gaseous InCl2(OH)⁺, doublet, cation of: dichloro(hydroxo)indium / ωB97X-D3(BJ) / net atomic charge of indium in the Hirshfeld scheme: 0.88 e / Hirshfeld (stockholder) charge of each Cl atom: -0.07 e / total Hirshfeld charge on the hydroxido ligand: 0.25 e / Hirshfeld atomic spin population of indium: 0.01 / Hirshfeld spin on each Cl: 0.01 / unpaired spin population on the hydroxyl ligand from Hirshfeld analysis: 0.97
chlorine-terminated m-HfO₂(-111) with a Cl surface density of 9.2 nm⁻², reaction Hf* + Cl* + CH3SH(g) → Hf(SCH3)* + HCl(g) at a top Hf atom (originally bonded to 4 O and 3 Cl), A = 1.31 nm² per surface cell / RPBE//r2SCAN+rVV10 (remark: not checked against measurements; includes the strain of a crowded layer; may include a rearrangement of the surface) / ligand uptake energy (negative = exothermic): -1.44 eV
a-SiO₂ carrying 1.4 free OH nm⁻², ligand transfer O* + TiF4 → O-TiF3* + F*, which hands F to a top Si atom (originally bonded to 4 O), A = 1.45 nm² per surface cell / r2SCAN+rVV10 (remark: not checked against measurements; one patch of a glass that a learned potential made; the site is in a strained three-membered ring; the surface is metastable, as it has a lower form) / E_ads before reaction (negative = bound): -0.98 eV / reaction energy from the separated reactants to the product: -2.06 eV
bare Pt(111) surface, Mo atom (in ClMoO2; bonded to 2 O and Cl, and to 2 Pt of the surface) of the adsorbed product of the step MoO2Cl2 → MoO2Cl* + Cl*, coverage 0.94 × 10¹⁴ cm⁻² / r2SCAN+rVV10 (remark: the program warned about the relaxation's electronic state; the product may have lower forms) / Mo-O bond length (min): 1.68 angstrom / length of the longest molybdenum–oxygen bond: 1.77 angstrom / d_Mo-Cl: 2.26 angstrom / shortest Mo–Pt bond length to the surface: 2.48 angstrom / longest Mo–Pt bond length to the surface: 3.17 angstrom / vertical position with respect to the top non-H surface atom prior to adsorption: 2.3 angstrom
AlN, vacancy–C defect pair (V_N–C_N), charge -1, spin 1/2, about Cs symmetry, nucleus: Al with 2 N at 1.90 Å and 1 C at 1.92 Å, 3.15 Å from the atom with the most spin / HSE (remark: the isotropic part lacks core polarization) / smallest-magnitude principal value of the ²⁷Al hyperfine tensor: 166 MHz / ²⁷Al principal hyperfine constant Aii (middle in magnitude): 166 MHz / ²⁷Al principal hyperfine constant Aii (largest in magnitude): 202 MHz
amorphous Al₂O₃ with 7.2 OH per 100 Å² of surface, full inhibitor layer of (dimethylamino)trimethylsilane (bound by SiMe3(NMe2) + H* → SiC3H9* + C2H7N), grafting density 2.7 molecules/nm², 1.11 nm² simulation cell / r2SCAN+rVV10 (remark: one patch of a glass that a learned potential made; the slab has a lower form) / vacuum-aligned highest occupied level of the slab: -6.45 eV / conduction band minimum of the slab relative to vacuum: -2.37 eV
decomposition of surface-bound MoCl₅ to surface-bound MoCl₄ and Cl on Mo(110) already carrying 8.0 Cl adatoms per nm², lateral cell area: 1.12 nm² / rev-vdW-DF2 (remark: this method missed its lab check on clean surfaces' barriers; the layer rearranges into a higher form than its reference, and a lower one may exist; an adsorbed state may be short-lived; the barrier may be too high, as the path starts above the reactants' lowest state; the barrier may be too low, as DFT didn't follow the whole path) / transition-state energy relative to the adsorbed reactant: 0.53 eV / reverse activation barrier from the separately adsorbed products: 1.10 eV
a Si dangling bond (backed by three O) with added F near the interface of SiO2 on Si0.75Ge0.25(110) strained to Si, 4.3 Å into the amorphous SiO2 from interface 2 / HSE (remark: one site in one model) / net spin magnetic moment in charge state 0: 0.00 μB / nearest-neighbor distance of the F atom, to Si, charge state 0: 1.569 angstrom / IAO atomic charge of F for the defect in charge state 0: -0.54 e
GaN (space group P6₃mc), ordered Si-for-N substitution (1 per 8 N sites), hexagonal wurtzite, P3m1-symmetric Ga₈N₇Si cell with no net charge, stretched along [0001], free of lateral and shear stress / r²SCAN / σ_true (tension, ε = 1%): 2.95 GPa / σ_true (tension, ε = 2.5%): 7.30 GPa / σ_true (tension, ε = 5%): 14.0 GPa / σ_true (tension, ε = 7.5%): 19.4 GPa / σ_true (tension, ε = 8.8%): 21.0 GPa / σ_true (tension, ε = 9.6%): 21.7 GPa
Hdmap adsorbed on Al/Ni-terminated NiAl(110), Hdmap: 1-dimethylamino-2-propanol / rev-vdW-DF2 / shortest O–Al bond length between adsorbate and surface: 1.98 angstrom / max. C-C bond length (adsorbate): 1.54 angstrom / intramolecular C–O bond length of the adsorbed species: 1.46 angstrom / longest C-N bond length in the adsorbate: 1.47 angstrom
F on O's site in amorphous InGaZnO4 of low density (5.24 g/cm³), at an O site originally bonded to Zn at 1.86 Å, Zn at 1.89 Å, In at 2.05 Å / HISS (remark: a learned potential made the glass; not checked against measurements; one site in one model) / O vacancy filling energy relative to ½F₂ (q = 0 empty, q = +1 filled, EF at the CBM, negative if exothermic): -4.12 eV / O vacancy filling energy relative to ½F₂ (q = +2 empty, q = +1 filled, EF at the CBM, negative if exothermic): -5.49 eV
amorphous indium gallium oxide with an atomic In:Ga ratio of 1:1, Ga atom (bonded to 4 O; 3.50 Å from the defect) at an O vacancy holding one H (charge -1; as H on metal; the missing O was bonded to 1 In and 2 Ga; nearest metals Ga at 1.9 Å, Ga at 2.1 Å, In at 2.2 Å, In at 3.5 Å and Ga at 3.7 Å) / LAK on r2SCAN geometries (remark: such values missed their lab check; a learned potential made the glass; metals trap two of the electrons, and in HSE06 such forms are almost never as stable as charge +1) / ⁷¹Ga quadrupolar coupling constant C_Q: 24.2 MHz
short-circuited Ag/PbTiO₃/Ag heterostructure (tetragonal P4mm film, all layers (001)-oriented), 17 cation planes thick, ending in TiO2, fcc Ag strained to fit the film, abrupt single-domain model / LDA on r2SCAN+rVV10 geometries (remark: not checked against measurements; the electrode is strained by up to 5.0%; carriers spilled into the film in r2SCAN+rVV10, so barriers and fields reflect a pinned band edge, not the interface) / Ez in the film (+z along the out-of-plane polarization): -3.2 MV/cm
amorphous multicomponent oxide with In, Ga and Zn cations in a mole ratio of 3:1:2, O atom (bonded to 2 In and 1 Ga; to 3 In and 1 Ga without the defect; 2.77 Å from the defect) at an O vacancy (charge 0; the missing O was bonded to 2 In and 1 Ga; nearest metals In at 1.7 Å, In at 1.9 Å, Ga at 2.3 Å, In at 3.3 Å and In at 3.7 Å) / HSE06 on r2SCAN geometries (remark: such values missed their lab check; a learned potential made the glass; it may ionize in a larger cell) / ¹⁷O quadrupolar coupling constant C_Q: -4.47 MHz
Si₃₆F₈O₆₈ model of FSG (SiOF) containing 7 atom % F, reaction Si-F + HF → Si-F + HF of one molecule with one Si-F bond, attack at a single representative 1.58 Å bond, on a four-coordinate Si with F at 1.58 Å and O at 1.60, 1.60 and 1.61 Å, departing F bound to 1 Si / transition-state theory on r2SCAN+rVV10 (remark: not checked against measurements; the glass is a bond-switching model; no tunnelling or back reaction) / log10 of the attempt frequency in s⁻¹ at 900 °C, including the zero-point energy factor: 12.5
amorphous indium zinc oxide with an atomic In:Zn ratio of 1:1, In atom (neighbours O at 2.11, 2.14, 2.18, 2.23 and 2.32 Å; nearest metal Zn at 3.03 Å; 4.65 Å from the defect) at an O vacancy (charge +1; the missing O was bonded to 2 In and 1 Zn; nearest metals In at 1.9 Å, In at 2.0 Å, Zn at 2.1 Å, Zn at 3.4 Å and Zn at 3.4 Å) / HSE06 on r2SCAN geometries (remark: a learned potential made the glass; it may ionize in a larger cell; this form is never the stable one in HSE06) / s-projected atomic spin population (PAW sphere): 0.006 electrons / p-projected spin density integrated over the atomic PAW sphere: 0.003 electrons / d-projected spin population within the atomic PAW sphere: 0.000 electrons
pristine Ru(0001), reaction Hf(OtBu)4 → C16H35HfO4* + H* (by C-H scission; Hf(OtBu)4 = tetrakis(tert-butoxo)hafnium), 1.57 nm² periodic slab, gas held at 10 Pa / transition-state theory on optB88-vdW//r2SCAN+rVV10 (remark: r2SCAN+rVV10 missed its lab check on sticking probabilities; assumes that the H is carried off; with estimated vibrations) / log10(r_net / s⁻¹) per site at 150 °C, competing reactions neglected: 4.1 / log10(r_net / s⁻¹) per site at 250 °C, competing reactions neglected: 4.0 / log10(r_net / s⁻¹) per site at 350 °C, competing reactions neglected: 4.0 / log10(r_net / s⁻¹) per site at 450 °C, competing reactions neglected: 4.0
monoclinic (P21/c) ZrO2 with Ti on 9.38% of the cation sites, stress-free, one quasi-random Zr29Ti3O64 cell / GGA-PBEsol / average clamped static dielectric constant: 22.1 / lowest principal static dielectric constant at constant strain: 17.6 / intermediate principal static dielectric constant at constant strain: 23.0 / largest principal static dielectric constant at fixed strain: 25.7
Al₃Ti (space group I4/mmm), Si incorporated on the Ti sublattice, Strukturbericht D0_22 / PBEsol + defect scattering theory (remark: not checked against measurements) / isotropic average of the dilute-limit defect resistivity per at.%: 31.4 μΩ cm per at.%
2×1-reconstructed clean Si(001), reaction BH3(g) → BH2* + H* (dissociative adsorption) at facing atoms of two dimer rows (bare Si and bare Si), lateral cell area of 2.36 nm² / r2SCAN+rVV10 (remark: the path was followed in a higher electronic state) / length of the newly formed B-Si bond in the product: 2.01 angstrom / length of the newly formed H-Si bond in the product: 1.49 angstrom
zincblende Si₀.₅Ge₀.₅, Fe incorporated on the Si sublattice, alloy with ordered site occupancy, spin-only moment 5 μ_B at charge state -1, 4 μ_B at charge state -2 / HSE (remark: such values missed their lab check) / photoluminescence linewidth at 0 K for recombination of a conduction-band electron with the defect in charge state -1: 0.07 eV / emission linewidth at 0 K for hole capture by the -2 charge state: 0.07 eV
the reaction AlF* → Al* + F* on Al-terminated Al3Ta(110) / rev-vdW-DF2 (remark: this method puts whole depositions too far uphill) / energy of reaction with all species adsorbed separately: -0.22 eV
rutile TiO₂, Cu incorporated on the Ti sublattice, charge 0, spin 3/2, about C1 symmetry, nucleus: O with 2 Ti at 1.88 to 1.93 Å and 1 Cu at 1.99 Å, 1.99 Å from the atom with the most spin, mean of 3 alike / HSE (remark: a lower, rearranged state exists) / p-projected spin magnetization within the atom's PAW sphere: 0.128 electrons
aqueous cleavage of the Sn-O bond of Sn(OH)3-OZn(OH)(H2O)2 (a cluster model of an oxide of In, Ga, Zn or Sn, such as IGZO or ITO) by HF with H3O⁺, with 3 extra waters treated explicitly, 1 mol L⁻¹ preassembled etchant, metal first coordinates the incoming group / PBE0-D3(BJ)/SMD//B3LYP-D4 (remark: this method missed its lab check; includes the metal's uptake of water; the metal may hold too few waters; forms with a further bridge, which can be much lower, were left out) / G(reactant complex) − G(separated reactants) at 25 °C: -124.6 kJ/mol / free energy of the Sn–F bond-forming transition state TS1 relative to the isolated reactants at 25 °C: -106.0 kJ/mol / Gibbs energy change at 25 °C from the separated reactants to the first intermediate (bond uncleaved, metal bearing a new group other than water): -161.5 kJ/mol / ΔG(separated reactants → TS2) at 25 °C with 2 H transfers in TS2: -130.0 kJ/mol / ΔG(IM2) relative to isolated reactants (bond unbroken, new metal-bound group other than H₂O, T = 25 °C): -129.9 kJ/mol / product-complex free energy at 25 °C, referenced to the free reactants: -145.3 kJ/mol